[PBEsol + Kubo-Greenwood] ZrSi2 in Cmcm, chlorine atoms randomly occupying silicon lattice sites, 5.9 per 100 lattice sites, or 9% of the Si sites, atoms at rest, averaged over directions: electrical resistivity in the T → 0 limit = 141 uOhm cm, ρ_res/c (c = defect concentration) = 24 μΩ cm per % of sites
[TASK] O vacancy with added N near the amorphous HfO2/amorphous InGa3Zn2O8 interface, 2.0 Å into the amorphous HfO2 from interface 1 (remark: one site in one model; the defect moves or rebonds away from this site; includes a wider rearrangement of the stack; the same calculation in HSE06 missed its lab check): thermodynamic charge-state transition energy (+5/+4) measured from the valence band top of amorphous InGa3Zn2O8 = 1.27 eV
[DD-r²SCAN] 2H-AlN, defect pair of O replacing N and Ti replacing Al, in its lowest form at each charge (remark: not checked against measurements): Ω_rel for q = -1 with EF at the valence-band maximum = 7.6 Å3, V_rel (q = -1, EF = CBM) = 0.6 Å3, gradient of formation energy against tensile biaxial strain, (001) plane, charge -1, p-type limit (EF at VBM) = -313 meV/%, strain derivative of the defect formation energy for uniaxial stress along [100] (tensile strain positive), charge state -1, EF at the VBM, minimum over defect orientations = -114 meV/%, max. dE_f/dε over orientations (uniaxial stress ∥ [100], tensile ε > 0, q = -1, EF = E_VBM) = -109 meV/%
[r2SCAN] amorphous indium gallium zinc oxide with an atomic ratio of In:Ga:Zn = 3:2:1, O atom (bonded to 2 In and 1 Ga; 2.80 Å from the defect) at interstitial H (charge +1; as a hydroxyl; nearest metals In at 2.6 Å, In at 2.6 Å, Ga at 2.6 Å, Ga at 2.7 Å and In at 3.0 Å) (remark: such values missed their lab check; a learned potential made the glass): ¹⁷O quadrupolar coupling constant C_Q = 5.27 MHz, ηQ = 0.30
[r2SCAN] SiC in P6_3mc, substitutional Ta on the Si site at the C core of the basal 90° Shockley partial dislocation, 4H polytype, Burgers vector 1/3⟨1-100⟩, line along ⟨11-20⟩, glide plane (0001), core structure: glide set, with the single-period reconstruction, one defect per 12.3 Å of line (remark: this method missed its lab check in Si): Eb to the dislocation (Eb > 0 attractive), EF at midgap, q_core = 0, q_bulk = +1 = 1.67 eV, binding energy to the dislocation in charge state +1 (positive = attractive) = 1.34 eV, binding energy to the dislocation in charge state 0 (positive = attractive) = 2.54 eV
[harmonic transition-state theory on rev-vdW-DF2] reaction Ru(acac)2(CO)2* → Ru(CH3C(O)CHC(CH2)O)(acac)(CO)2* + H* on Ru(10-15) predosed with 5.9 Si per nm², 1.69 nm² cell, acac: acetylacetonate (remark: this method missed its lab check on clean surfaces' barriers; may be too fast, as any rise to the separated fragments isn't counted): 200 °C forward rate constant, log10(k/s⁻¹) = 9.2, 300 °C forward rate constant, log10(k/s⁻¹) = 9.6, 400 °C forward rate constant, log10(k/s⁻¹) = 10.0, log10 of the reactive sticking probability at 300 °C = 0.0
[HSE06] wurtzite ZnO, Tc replacing Zn, in its lowest form at each charge (remark: not checked against measurements): Ω_rel for q = +3 with EF at the valence-band maximum = 17.1 Å3, V_rel (q = +3, EF = CBM) = 24.9 Å3, gradient of formation energy against tensile biaxial strain, (001) plane, charge +3, p-type limit (EF at VBM) = -254 meV/%, strain derivative of the defect formation energy under uniaxial tension along [100], charge state +3, Fermi level at the VBM = -72 meV/%
[r²SCAN+rVV10] ZrO2 in non-crystalline form, reaction Zr-O + H2S → Zr-SH + H-O of one molecule with one Zr-O bond, at one 1.96 Å bond picked for a low product, with the attacked Zr bonded to 6 O, and the leaving O to 2 Zr at an angle of 146° to the bond (remark: this method missed its lab check on reaction energies; a learned potential made the glass; other bonds change too; the search is unsure in glasses with a metal): ΔGr (T = 25 °C, pi = 1 bar for every gas) = 0.93 eV, ΔGr (T = 400 °C, pi = 1 bar for every gas) = 1.61 eV, ΔGr (T = 900 °C, pi = 1 bar for every gas) = 2.48 eV
[rev-vdW-DF2] the reaction Ni(CH2CHCH2)* + O* → Ni(CH2CHCH)* + OH* on Ni(111) (remark: this method missed its lab check): reaction barrier referenced to the separately adsorbed reactants = 1.28 eV
[HSE06] ZnGaInO4 in P2/m, defect pair of Mg replacing Zn and W replacing In, Ga and Zn ordered in rows, charge +2, spin 1/2, on the In site with 6 O at a mean 2.19 Å, about C1 symmetry, nucleus: W with 6 O at 1.92 to 2.04 Å, part of the defect and with the most spin (remark: transition-metal guests' couplings missed their lab check; sensitive to the k-mesh; the orbital term is left out, and may be large; the isotropic part lacks core polarization; in a test radical the isotropic part was over 25% off the all-electron value): anisotropic ¹⁸³W hyperfine coupling constant b (A∥ = a + 2b) = -33.2 MHz
[LAK on r²SCAN geometries] amorphous In-Ga oxide (In:Ga = 1:1), O atom (bonded to 2 In and 2 Ga at 1.88 to 2.38 Å), defect-free, quenched sample 5 (remark: such values missed their lab check; a learned potential made the glass; the sign means little, as η is near 1): ¹⁷O quadrupolar coupling constant C_Q = 2.90 MHz
[r2SCAN] a-InGaO (In:Ga = 1:5), O atom (bonded to 1 In and 2 Ga; 3.89 Å from the defect) at an O vacancy holding one H (charge -1; as H on metal; the missing O was bonded to 1 In and 2 Ga; nearest metals In at 1.8 Å, Ga at 2.0 Å, Ga at 2.2 Å, Ga at 3.3 Å and Ga at 3.5 Å) (remark: such values missed their lab check; a learned potential made the glass; metals trap two of the electrons, and in HSE06 such forms are almost never as stable as charge +1): ¹⁷O quadrupolar coupling constant C_Q = 6.01 MHz, ηQ = 0.29
[ωB97X-D3(BJ)] reactant-side complex (gas-phase ligand exchange, TaH(CH3)2Cl2 + BH3 → TaH2(CH3)Cl2 + BH2CH3), singlet: Mayer bond order of the additional H–B bond between the two reactants = 0.61, Σq_Hirshfeld (atoms of reactant 1) = 0.12 e
[DD-r²SCAN] α-Al2O3 in R-3c, interstitial Pt, net spin 0 μB at charge +4 and 1 μB at charge +3 (remark: the same atoms are lower as another defect; an unsure charge correction; such values missed their lab check): energy released on relaxing charge state +4 from the equilibrium geometry of charge state +3 to its own = 1.85 eV, SHR in charge state +4, from the geometry of charge state +3 = 23, effective mode energy in charge state +4, one-dimensional +4/+3 configuration coordinate = 73 meV, energy released on relaxing charge state +3 from the equilibrium geometry of charge state +4 to its own = 1.93 eV, SHR in charge state +3, from the geometry of charge state +4 = 27, effective mode energy in charge state +3, one-dimensional +4/+3 configuration coordinate = 67 meV
[r²SCAN-D4//ωB97X-D3(BJ)] formation of Ru(CH2CHCH2)2(C2H5)I from Ru(CH2CHCH2)2 and CH3CH2I by gas-phase oxidative addition (remark: the same calculation in ωB97M-V missed its lab check on transition metals' reaction enthalpies; the path may end in a higher isomer of the product): enthalpy of reaction at 298 K = -170.4 kJ/mol
[LAK on r²SCAN geometries] amorphous In-Ga-Zn oxide (In:Ga:Zn = 3:1:1), O atom (bonded to 2 In and 1 Zn; to 2 In, 1 Ga and 1 Zn without the defect; 2.67 Å from the defect) at an O vacancy holding two H (charge +2; as one H on metal and a hydroxyl; the missing O was bonded to 2 In and 1 Ga; nearest metals Ga at 1.7 Å, In at 2.3 Å, In at 2.9 Å, In at 3.3 Å and Zn at 3.4 Å) (remark: such values missed their lab check; a learned potential made the glass; includes a lasting rearrangement of the glass): ¹⁷O quadrupolar coupling constant C_Q = 3.65 MHz